First-principles data

* H-covered Si(001)-2×1, with its top layer of Ge, reaction H* + H* → H2(g) (recombinative desorption; both atoms leave one Ge atom) with both atoms from the first of two neighbouring top atoms that aren't dimerised (GeH-H and GeH-H), 2.36 nm² cell: transition-state theory on r2SCAN+rVV10 (remark: this method missed its lab check on barriers) log10 of the rate constant of crossing the barrier in s⁻¹ (400 °C) 1.7, log10 of the rate constant of crossing the barrier in s⁻¹ (600 °C) 4.5, log10 of the rate constant of crossing the barrier in s⁻¹ (800 °C) 6.2, log10 of the rate constant of crossing the barrier in s⁻¹ (1000 °C) 7.4
* H-terminated Si(110) except at the reaction site, reaction SbH3(g) → SbH2* + H* (dissociative adsorption) at two bonded surface atoms (bare Si and bare Si), 1.25 nm² cell: transition-state theory on rev-vdW-DF2//r2SCAN+rVV10 (remark: r2SCAN+rVV10 missed its lab check on barriers) log10 of the rate constant of crossing the barrier in s⁻¹ (from the adsorbed state, 800 °C) 11.6, log10 of the rate constant of crossing the barrier in s⁻¹ (from the adsorbed state, 1000 °C) 11.7
* α-cristobalite SiO₂(101) with 4.9 single Si-OH groups per nm², reaction O-H* + BBr3 → O-BBr2* + HBr (first ligand exchange), 1.63 nm² cell: transition-state theory on rev-vdW-DF2//r2SCAN+rVV10 (remark: r2SCAN+rVV10 missed its lab check on barriers) log10 of the rate constant of crossing the barrier in s⁻¹ (from the adsorbed state, 400 °C) 10.8